DFT results

Mn$_5$Ge in R32; DFT-r2SCAN (remark: not the ground state); magnetic moment 3.0 μB per atom
Ba2TlNbO6 in Fm-3m; rev-vdW-DF2; calculated smallest direct gap 2.548 eV
HfZrN2 in C2/m, -1% biaxial strain in the (001) plane; DFT-r2SCAN; volume 12 Å³ per atom
HfTiAu$_2$ in C2/m; PBEsol+DMFT; largest lasting moment of a d shell in the paramagnet 0.921 μB; largest instantaneous moment of a d shell 1.825 μB; mass enhancement of the quasiparticles 1.815
ScTaO4 in P21, +1.5% shear strain between [100] and [010]; DFT-PBEsol; energy relative to the unstrained cell 1.101 meV/atom; shear stress 2.185 GPa
Li$_3$SbSSe$_3$ in R3m; DFT-PBEsol; elastic constant C33 12.72 GPa; elastic constant C44 7.33 GPa; Poisson's ratio (Hill average) 0.256; longitudinal speed of sound in a polycrystal 2.269 km/s; transverse speed of sound in a polycrystal 1.300 km/s; elastic Debye temperature 137.8 K
Mg$_2$GeSiO$_6$ in Cc; MACE-MPA-0 (machine-learned potential); shear modulus (Hill average) 67.99 GPa; Young's modulus (Hill average) 166.6 GPa; Poisson's ratio (Hill average) 0.225; longitudinal speed of sound in a polycrystal 7.187 km/s; transverse speed of sound in a polycrystal 4.281 km/s; elastic Debye temperature 634.8 K
CH$_4$As$_2$O in P$\bar{4}$2$_1$m, pressure: 3 GPa; r²SCAN+D3(BJ) (remark: doubtful); electron effective mass 0.75 electron masses